DFT results

With HSE, we obtain for strontium calcium oxide (SrCa4O5) (R-3m) a cell volume per atom of 14.4 Å³/atom.
With r2SCAN+rVV10, we obtain for K2SnP2S6 (P-3) a cell volume per atom of 24.2 Å³/atom.
Calculations on AcHgIn (C2/m) with r²SCAN yield a cell volume per atom of 29.7 Å³/atom.
Calculations on Cs2InBr5 (I4mm) with r2SCAN+rVV10 yield a cell volume per atom of 40.1 Å³/atom.
With r²SCAN, we obtain for double perovskite Ba2O6OsZn a cell volume per atom of 13.2 Å³/atom.
With r²SCAN, we obtain for indium vanadium oxide (In3VO6) (R-3) a cell volume per atom of 12.4 Å³/atom.
Calculations on lanthanum magnesium oxide (La3MgO) (Pm-3m) with r²SCAN yield a cell volume per atom of 26.9 Å³/atom.
With r2SCAN+rVV10, we obtain for Li2S3Si (Cmc2_1) a cell volume per atom of 19.3 Å³/atom.